Simulation summary

zinc-blende GeSi; DFT-PBEsol; energy of formation 0.03 eV per atom